DFT results

CaPtAl (space group Pnma) by r²SCAN -> N(E_F) with SOC 0.43 per eV per atom, cohesive energy with SOC 4.62 eV atom⁻¹
Mg5GaSn (space group P4/mmm) by r²SCAN -> N(E_F) with SOC 0.26 per eV per atom
Tl3CrNp2Te6 (space group C2/m) by r2SCAN+rVV10 -> N(E_F) with SOC 0.16 per eV per atom
Ti4Ta3Nb4 (space group C2/m) by r²SCAN -> N(E_F) with SOC 1.38 per eV per atom, cohesive energy with SOC 6.01 eV atom⁻¹
MgTa2Ir3 (space group P4/mmm) by r²SCAN -> N(E_F) with SOC 0.62 per eV per atom, cohesive energy with SOC 6.59 eV atom⁻¹
La4BiSb3 (space group I4/mmm) by r2SCAN+rVV10 -> N(E_F) with SOC 0.10 per eV per atom
Rh5SnGe (space group P4/mmm) by r²SCAN -> N(E_F) with SOC 0.79 per eV per atom
LiLa2Ir4Ge3 (space group P-4m2) by r²SCAN -> N(E_F) with SOC 0.48 per eV per atom
TiNbPt2 (space group P4/mmm) by r²SCAN -> N(E_F) with SOC 0.78 per eV per atom, cohesive energy with SOC 6.12 eV atom⁻¹
Ce2AmO6 (space group P-3m1) by r²SCAN -> N(E_F) with SOC 0.24 per eV per atom
NiZnBi (space group P2_1/m) by r²SCAN -> N(E_F) with SOC 0.34 per eV per atom
CoAu2Sn4 (space group C2/m) by r²SCAN -> N(E_F) with SOC 0.40 per eV per atom